Computed values

Q: What does r2SCAN+rVV10 give for As_Sn in free-standing monolayer 1T-SnS2 (remark: a lower bound, as the guest's own compounds aren't counted; not checked against measurements)?
A: The E_form (neutral, Sn-rich, solid As reservoir) is 2.01 eV and the E_form (neutral, S-rich, solid As reservoir) is 0.63 eV.

Task: estimate the HSE06 result for the Cr adatom defect in free-standing monolayer MoTe2 (2H phase) (remark: the same atoms are lower as another defect; a hybrid suits the metal reservoir poorly; not checked against measurements).
Answer: formation energy for charge state q = 0, with μ_Cr from body-centered cubic Cr 2.11 eV